First-principles data

Na2Co3O6 (C2/m); r²SCAN+U; energy above hull 0.0 meV/atom; density 4.77 g/cm³
BaGdCuTeSe2 (No. 63); r²SCAN+rVV10; largest spin moment within a sphere 6.99 μB; best other order less best altermagnet -0.3 meV per magnetic atom